First-principles data

According to PBEsol, an Al substitutional on Ge (Al_Ge) in Ni2GeO4 (I41/amd) (1 in 4) has a total magnetization of the cell of 15 Bohr magnetons and a largest local spin magnetic moment μ_spin of 1.499 Bohr magnetons.

At the PBE+D3 level, a neutral Mg vacancy (V_Mg) in perovskite KMgH3 (40-atom cell) (remark: doubtful: the moment doesn't fit the electron count, so bands are partly filled on this k-mesh) shows a total magnetization of the cell of 0.893 Bohr magnetons and a largest local spin magnetic moment μ_spin of 0.068 Bohr magnetons.

At the PBEsol level, a neutral Ge vacancy (V_Ge) (site 4 of 6) in Sn5SiGe6 (P3m1) (36-atom cell) (remark: doubtful) shows a total magnetization of the cell of 0.007 Bohr magnetons.

At the PBEsol level, a Pb substitutional on In (Pb_In) in a sheet of InTe (5.56% Pb) (remark: doubtful) shows a total magnetization of the cell of 0.500 Bohr magnetons and a largest local spin magnetic moment μ_spin of 0.044 Bohr magnetons.

At the PBEsol+U level, a Ga substitutional on C (Ga_C) in MnFeC2O6 (R-3) (1 in 8) (remark: not the ground state) shows a total magnetization of the cell of 36.94 Bohr magnetons and a largest local spin magnetic moment μ_spin of 4.658 Bohr magnetons.

At the PBE level, a neutral Cl vacancy (V_Cl) in Au2ClBr (I41md) (under -2.4% of biaxial strain in the (001) plane, 32-atom cell) shows a total magnetization of the cell of 1 Bohr magnetons and a largest local spin magnetic moment μ_spin of 0.112 Bohr magnetons.

At the PW91 level, a B substitutional on C (B_C) in CaZnC2O6 (R-3) (1 in 8) shows a total magnetization of the cell of 0.992 Bohr magnetons and a largest local spin magnetic moment μ_spin of 0.181 Bohr magnetons.

According to PBEsol, a Cl substitutional on O (Cl_O) (5-fold site) in Ba2LaNbO6 (C2/m) (16.7% Cl) (remark: doubtful: the moment doesn't fit the electron count, so bands are partly filled on this k-mesh) has a total magnetization of the cell of 0.726 Bohr magnetons and a largest local spin magnetic moment μ_spin of 0.386 Bohr magnetons.

According to PBE, Mn substituting for Li in LiSiNO (Pca21) (1 in 8) has a total magnetization of the cell of 4 Bohr magnetons and a largest local spin magnetic moment μ_spin of 3.354 Bohr magnetons.

According to r²SCAN+D3(BJ), a neutral Sn vacancy (V_Sn) in vacancy-ordered double perovskite Cs2SnI6 (36-atom cell) has a total magnetization of the cell of 4 Bohr magnetons and a largest local spin magnetic moment μ_spin of 0.571 Bohr magnetons.

According to SCAN, a neutral Al vacancy (V_Al) (site 1 of 5) in GaAl5P6 (Cm) (36-atom cell) (remark: doubtful: the moment doesn't fit the electron count, so bands are partly filled on this k-mesh) has a total magnetization of the cell of 1.222 Bohr magnetons and a largest local spin magnetic moment μ_spin of 0.305 Bohr magnetons.

At the PBE level, a neutral Zn vacancy in ZnTe (I-4m2) (under -1.2% of biaxial strain in the (001) plane, 32-atom cell) (remark: doubtful) shows a total magnetization of the cell of 0.495 Bohr magnetons and a largest local spin magnetic moment μ_spin of 0.039 Bohr magnetons.

At the PBE+D3(BJ) level, a S substitutional on As (S_As) (site 4 of 5) in Al7P2As5 (R3m) (1 in 15) (remark: doubtful) shows a total magnetization of the cell of 0.111 Bohr magnetons and a largest local spin magnetic moment μ_spin of 0.008 Bohr magnetons.

According to RPBE, a Zr substitutional on Nb (Zr_Nb) in Li2TaNbO6 (R3) (1 in 4) has a total magnetization of the cell of 0.996 Bohr magnetons and a largest local spin magnetic moment μ_spin of 0.075 Bohr magnetons.

According to rev-vdW-DF2, an O substitutional (O_C) (site 1 of 2) in graphite (C) (P63/mmc) (1 in 36) (remark: doubtful) has a total magnetization of the cell of 0.186 Bohr magnetons and a largest local spin magnetic moment μ_spin of 0.018 Bohr magnetons.

At the PBEsol level, a Bi substitutional on Se (Bi_Se) (6-fold site) in a sheet of Sb4SSe2Te3 (1 in 4) (remark: doubtful) shows a total magnetization of the cell of 0.301 Bohr magnetons and a largest local spin magnetic moment μ_spin of 0.033 Bohr magnetons.

According to HSEsol, a neutral Al vacancy (V_Al) (4-fold site) in ScAl3C3 (P63/mmc) (42-atom cell) (remark: doubtful: the moment doesn't fit the electron count, so bands are partly filled on this k-mesh) has a total magnetization of the cell of 1.667 Bohr magnetons and a largest local spin magnetic moment μ_spin of 0.233 Bohr magnetons.

According to LDA, an In substitutional on Zn (In_Zn) (next to 4 Se) in MgZn3S2Se2 (P3m1) (1 in 12) (remark: doubtful: the moment doesn't fit the electron count, so bands are partly filled on this k-mesh) has a total magnetization of the cell of 0.653 Bohr magnetons and a largest local spin magnetic moment μ_spin of 0.104 Bohr magnetons.

At the PBE level, Cr substituting for Ge in GeSi2N4 (Cc) (1 in 4) shows a total magnetization of the cell of 2 Bohr magnetons and a largest local spin magnetic moment μ_spin of 1.705 Bohr magnetons.

At the PBEsol level, a neutral Ga vacancy (V_Ga) in InGaZnO4 (R3m) (28-atom cell) shows a total magnetization of the cell of 3 Bohr magnetons and a largest local spin magnetic moment μ_spin of 0.391 Bohr magnetons.

At the PBEsol level, a neutral Ge vacancy (next to 4 Ge) in SiGe (P3m1) (24-atom cell) (remark: doubtful) shows a total magnetization of the cell of 0.222 Bohr magnetons and a largest local spin magnetic moment μ_spin of 0.050 Bohr magnetons.

At the PBEsol level, a neutral N interstitial (N_i) in α-RbC2N3 (24-atom cell) shows a total magnetization of the cell of 1 Bohr magnetons and a largest local spin magnetic moment μ_spin of 0.233 Bohr magnetons.

At the PBEsol+U+D3 level, a Zn substitutional on Ga (Zn_Ga) in 2H-CuGaO2 (25% Zn) shows a total magnetization of the cell of 1 Bohr magnetons and a largest local spin magnetic moment μ_spin of 0.266 Bohr magnetons.

At the optB88-vdW level, a neutral Au vacancy (V_Au) in SrAu2O4 (I41/a) (28-atom cell) shows a total magnetization of the cell of 2.997 Bohr magnetons and a largest local spin magnetic moment μ_spin of 0.400 Bohr magnetons.